DFT results

## Sr2InIrO6 double perovskite(010) surface, outermost layer O, subsurface O
DFT-r2SCAN results
surface formation energy: 1.35 J m-2

## Sr2PO3N in Pnma, C incorporated on the O sublattice, Wyckoff 8d, x = 0.23, y = 0.53, z = 0.33
DFT-HSE06 results
E(-/2-) - E_VBM: 3.02 eV
E_CBM - E(-/2-): 2.23 eV

## wurtzite AlAs, Ge incorporated on the As sublattice
r2SCAN with HSE06 band edges results
no. of unpaired electrons for defect charge 0: 1
no. of unpaired electrons for defect charge -1: 0.00

## Zn3BeTe4 in I-42m, interstitial Te
r2SCAN+rVV10 with HSE06 band edges results
remark: further charges may be stable
full width at half maximum of the emission band at 300 K for hole capture at charge -2: 0.50 eV

## Na3OCl in Pm-3m, N on O's site, in the growth that favours it most
r2SCAN with HSE06 band edges results
defect formation energy at mid-gap: 2.35 eV

## BaGeTeO6 in P312, F incorporated on the O sublattice
r2SCAN with HSE06 band edges results
remark: further charges may be stable
E(+/-) - E_VBM: 3.76 eV
E_CBM - E(+/-): 1.26 eV

## ordered Mg0.75Zn0.25O(010) surface in Pmmm, outermost layer MgZnO2, subsurface Mg2O2, from the bulk band edges
DFT-r2SCAN results
ionisation energy: 5.09 eV

## Heusler Pd2ZrIn, neutral In vacancy, indium chemical potential at its upper limit
DFT-r2SCAN results
remark: ends as Pd on In's site beside a vacancy of Pd
E_f: 1.85 eV

## ordered Hf0.5Zr0.5O2 in Pc, defect pair of Si incorporated on the Hf sublattice and a Hf vacancy, chemically ordered alloy
DFT-r2SCAN results
remark: the host may rearrange around Si_Hf–v_Hf(0); v_Hf(0) can rearrange into a lower defect; the host may rearrange around v_Hf(0); v_Hf can rearrange into a lower defect
association energy for (Si_Hf–V_Hf)[0] from Si_Hf[0] + V_Hf[0] (> 0 is attractive): 1.31 eV

## Ba3Gd4O9(10-11) surface in R32, outermost layer O, subsurface BaO
DFT-r2SCAN results
energy of filled surface states above the top of the valence band: 0.22 eV
bulk CBM minus lowest unoccupied surface-state energy: 0.45 eV
mean tensile surface stress (τ_11 + τ_22)/2: 0.5 N/m

## MnZrTe4 in P2/m
r2SCAN+rVV10 results
monolayer thickness t (top to bottom atomic plane): 3.53 Å
stacking period per layer in the parent crystal: 6.51 Å
distance of closest approach between atoms of different layers: 3.86 Å

## monoclinic HfO2 in P21/c, Ba on Hf's site next to Ta on Hf's site
DFT-r2SCAN results
association energy for (Ba_Hf–Ta_Hf)[-] from Ba_Hf[2-] + Ta_Hf[+] (> 0 is attractive): 0.62 eV
association energy for (Ba_Hf–Ta_Hf)[2-] from Ba_Hf[2-] + Ta_Hf[0] (> 0 is attractive): 0.26 eV
association energy for (Ba_Hf–Ta_Hf)[3-] from Ba_Hf[2-] + Ta_Hf[-] (> 0 is attractive): -0.14 eV

## pseudobrookite-type MgTi2O5, interstitial H atom
r2SCAN with HSE06 band edges results
remark: further charges may be stable
full width at half maximum of the emission band at 300 K for hole capture at charge 0: 0.64 eV

## Rb2Hg2SnTe4 in C2/m, Ba incorporated on the Rb sublattice
r2SCAN+rVV10 with HSE06 band edges results
E(+/0) - E_VBM: 0.74 eV
E_CBM - E(+/0): 0.00 eV

## MgZrN2 in I41/amd, Li on Mg's site, in the growth that favours it most
r2SCAN with HSE06 band edges results
defect formation energy at mid-gap: 1.18 eV

## LaAl(110) surface in Cmcm, outermost layer La, subsurface La
DFT-r2SCAN results
work function: 2.56 eV

## MgO, Mg vacancy
DFT-HSE06 results
total magnetic moment in charge state +1: 3 Bohr magnetons
total magnetic moment in charge state 0: 2 Bohr magnetons
total magnetic moment in charge state -1: 1 Bohr magnetons
total magnetic moment in charge state -2: 0 Bohr magnetons

## TbHo3S6 in P21/m, interstitial H atom, in the growth regime where the defect forms most readily
r2SCAN with HSE06 band edges results
defect formation energy at mid-gap: 1.15 eV

## CaBiO3 in R3, (0001) surface, ending in Bi over 3 O and, on the other side, ending in Ca over 3 O
DFT-r2SCAN results
mean E_surf: 0.95 J m-2
directionally averaged mean tensile surface stress f: 0.5 N/m

## Ca4NiO6 in R-3c, Ca antisite on the Ni site
r2SCAN with HSE06 band edges results
remark: further charges may be stable
E(-/2-) - E_VBM: 1.25 eV
E_CBM - E(-/2-): 1.79 eV

## Mo2SeS3 in P-6m2, (0001) surface, ending in S over Mo, S, S, Mo, S and S, from the bulk band edges
r2SCAN+rVV10 results
ionisation energy: 5.44 eV

## B20 MnSi in P213, dilute Cu solute
DFT-r2SCAN results
remark: it replaces Mn; with a chemical potential of -0.6 eV for the replaced atom
solution enthalpy referenced to the pure solute element: 0.55 eV

## SnS2 in R-3m, P incorporated on the S sublattice, direct coordinates 0 0 0.25, Wyckoff symbol 6c
r2SCAN+rVV10 with HSE06 band edges results
remark: further charges may be stable
E(3+/-) - E_VBM: 1.29 eV
E_CBM - E(3+/-): 0.97 eV

## C in Fd-3m, P on C's site next to interstitial C
DFT-HSE06 results
remark: P_C–C_i(+1) is lower with its parts further apart
E(2+/+) - E_VBM: 0.04 eV
E_CBM - E(2+/+): 5.26 eV

## GaZr2(PO4)3(01-12) surface in R-3c, outermost layer a half layer of GaO2, subsurface PO2, from the bulk band edges
DFT-HSE06 results
EA: 2.39 eV

## ZnO, C incorporated on the O sublattice, in the growth regime where the defect forms most readily
r2SCAN with HSE06 band edges results
formation energy in the +4 charge state with the Fermi level at the valence band maximum: 0.21 eV
formation energy in the +3 charge state with the Fermi level at the valence band maximum: 0.65 eV
formation energy in the +1 charge state with the Fermi level at the valence band maximum: 2.91 eV
formation energy in the 0 charge state with the Fermi level at the valence band maximum: 4.27 eV
formation energy in the -1 charge state with the Fermi level at the valence band maximum: 6.47 eV
formation energy in the -2 charge state with the Fermi level at the valence band maximum: 9.67 eV

## orthorhombic Bi2WO6 in Pca21, interstitial H atom, in the growth regime where the defect forms most readily
r2SCAN with HSE06 band edges results
defect formation energy at mid-gap: -0.09 eV

## Zr5Al3(110) surface in I4/mcm, outermost layer 2 Zr, subsurface Al
DFT-r2SCAN results
work function: 3.51 eV
observed: Zr5Al3 (phase not stated): work function = 3 eV (1550 K, approximate)

## chalcopyrite In0.5Al0.5As, As antisite on the In site
r2SCAN+rVV10 with HSE06 band edges results
zero-phonon line for electron capture in charge state +1: 0.92 eV
Franck-Condon shift d_FC for capture of an electron by a center of charge +1: 0.18 eV
mean phonon energy E_ph for capture of an electron by the +1 charge state: 29 meV
lower-bound estimate of the Huang–Rhys parameter S for electron trapping in charge state +1: 6.4
classical activation energy for non-radiative electron capture by a centre of charge +1: 0.73 eV
luminescence peak if a centre of charge +1 captures an electron radiatively: 0.73 eV

## Cd2OS in I-42d, neutral Cd vacancy, cadmium chemical potential at its upper limit
DFT-r2SCAN results
net magnetic moment change Δμ: 0.0 Bohr magnetons

## HfCuSi2(102) surface in P4/nmm, outermost layer CuSi, subsurface Hf
DFT-r2SCAN results
mean tensile surface stress (τ_11 + τ_22)/2: 0.3 N/m

## TiSn9O20 in C2/m, Sn vacancy, site 4i at 0.4 0 0.9
r2SCAN with HSE06 band edges results
E(+/0) - E_VBM: 1.36 eV
E_CBM - E(+/0): 1.91 eV
E(0/-) - E_VBM: 1.43 eV
E_CBM - E(0/-): 1.84 eV
E(3-/4-) - E_VBM: 2.28 eV
E_CBM - E(3-/4-): 0.99 eV